Simulation summary

Q: What does PET-OMat-S (machine-learned potential) give for Ti2RhSi2 (titanium rhodium silicide) (C2/m)?
A: The shear modulus (Hill average) is 78.24 GPa, the Young's modulus (Hill average) is 202.1 GPa, the Poisson's ratio (Hill average) is 0.292, the longitudinal speed of sound in a polycrystal is 6.861 km/s, the transverse speed of sound in a polycrystal is 3.720 km/s and the elastic Debye temperature is 501.4 K.